a bilayer of α-In2Se3-type In2S3 (fourfold side up) on α-In2Se3-type In2S3 (fourfold side down) in AbBcA AcBbA stacking, under a vertical pressure of 2 GPa, sites lettered from the bottom, anions in capitals / rev-vdW-DF2 (remark: not checked against measurements; a layer's own planes slip at some shifts, so it may keep its form only by symmetry) / energy (enthalpy) relative to AbBcA BaCcB stacking 225.29 meV per unit cell / interlayer spacing between the facing atomic planes 3.377 Å